Compound & Space group & Method & Result \\
\hline
ScZnGaSi & Pmmm, no. 47 & r²SCAN & bulk modulus K 91 GPa \\
CsRbSnSe₂S & C2/m, no. 12 & r2SCAN+rVV10 & abs(CQ) for Rb 5.25 MHz; max. NQR freq. (Rb) 2.65 MHz; main component Vzz of the EFG tensor at Sn -12.9 ×10²¹ V/m²; (Vxx − Vyy)/Vzz at the Sn site 0.90; main component Vzz of the EFG tensor at S -12.8 ×10²¹ V/m²; (Vxx − Vyy)/Vzz at the S site 0.45 \\
KRaPS₄ & Pnma, no. 62 & r2SCAN+rVV10 & main component Vzz of the EFG tensor at K 1.33 ×10²¹ V/m²; (Vxx − Vyy)/Vzz at the K site 0.79; abs(CQ) for K 1.93 MHz; max. NQR freq. (K) 1.06 MHz; main component Vzz of the EFG tensor at Ra -12.1 ×10²¹ V/m²; (Vxx − Vyy)/Vzz at the Ra site 0.14 \\
Sr2ScMoO6 & P21/c & r2SCAN+U & saturation magnetic polarisation Js 0.090 T \\
Cu3ScSe3 & R-3 & r²SCAN & average Bader volume of Cu 13.4 Å^3; average Bader volume of Sc 10.9 Å^3; average Bader volume of Se 26.1 Å^3 \\
3R-tantalum carbosulfide & - & r2SCAN+rVV10 & volume per atom 16 Å^3/atom \\
YAuGa & Pnma, no. 62 & r²SCAN & theoretical band gap with SOC 0.00 eV \\
LaAgZn₂ & Pnma, no. 62 & r²SCAN & density of states at the Fermi level 0.71 per eV per atom \\
Li2ZnHfO4 & I-4m2 & r2SCAN shifted to the HSE06 gap & energy at which direct absorption first reaches 1 per micrometre 5.88 eV; theoretical absorption threshold measured from the band-gap energy 1.40 eV; energy at which direct absorption first reaches 10 per micrometre 6.38 eV; optical absorption coefficient for vertical transitions at a wavelength of 589 nm 0.00 per μm; photovoltaic efficiency limit of a 0.5 μm film from direct optical transitions 0.0 % \\
Ag₅Zn₂Ga₅ & C2/m, no. 12 & r²SCAN & average Bader volume of Ag 18.5 Å^3; average Bader volume of Zn 15.6 Å^3; average Bader volume of Ga 17.2 Å^3 \\
InTiF4 & C2/c & r2SCAN+U & shear modulus 20.3 GPa; elastic modulus 50.3 GPa; Poisson coefficient 0.24; density ρ 4.33 g/cm³; bulk modulus 31.7 GPa; universal elastic anisotropy (AU) 1.8 \\
CaLa2Pt & Cmcm & r²SCAN & imaginary part of the interband dielectric function at 3 eV 5.5; imaginary part of the interband dielectric function at 5 eV 6.5 \\